Computed values

Q: What does r2SCAN give for a (010)-oriented orthorhombic MgPd₄Pt surface (space group Cmmm, #65) (17.4 Å film)?
A: The density of states within about 0.2 eV of the Fermi level is 1.012 states/eV per atom.